{"formula": "Mn₂PI", "sg": "Cm", "xc": "MACE-MPA-0 (machine-learned potential)", "remark": "doubtful", "elastic Debye temperature θD [K]": 203.9}
{"formula": "Na₂Pb₂Cl₃I₃", "sg": "P4̄m2", "xc": "PBEsol+D3(BJ)", "remark": "doubtful", "electron effective mass [m_0]": 0.33}